PW6B95-D3(BJ)//ωB97X-D3(BJ) run on reactant-side complex in the gas-phase protolytic ligand exchange Ti(CH3)Cl3 + HN(CH3)2 → Ti(N(CH3)2)(CH3)Cl2 + HCl, singlet spin state (remark: not checked against measurements) finished: enthalpy at 298 K relative to the separated reactants = -68.2 kJ/mol